{"compound": "CaNiSc", "space_group": "#63", "system": "(0 1 0) face, sites: 1", "method": "RPA, on RPBE's structures", "E_ads^RPA(CH₃) [eV]": 0.19}
{"compound": "AlBBe", "space_group": "#216", "system": "(1 1 1) face, sites: 1", "method": "RPA, on RPBE's structures", "E_ads^RPA(CH₃) [eV]": -0.29}